{"compound": "Sc4In4Te7Se", "space_group": "R3m, #160", "method": "MACE-MPA-0 (machine-learned potential)", "elastic constant C44 [GPa]": 16.63, "highest zone-centre vibration of the computed cell [cm⁻¹]": 225.8, "energy of mixing from ScInTe2 and ScInSe2 in the R3m structure [meV/atom]": -0.321, "Poisson's ratio (Hill average)": 0.240, "longitudinal speed of sound in a polycrystal [km/s]": 3.059, "transverse speed of sound in a polycrystal [km/s]": 1.790}
{"compound": "HfZrGa2", "space_group": "I41md", "method": "MACE-MPA-0 (machine-learned potential)", "elastic constant C44 [GPa]": 51.79, "Poisson's ratio (Hill average)": 0.255, "longitudinal speed of sound in a polycrystal [km/s]": 4.613, "transverse speed of sound in a polycrystal [km/s]": 2.647, "elastic Debye temperature [K]": 328.5}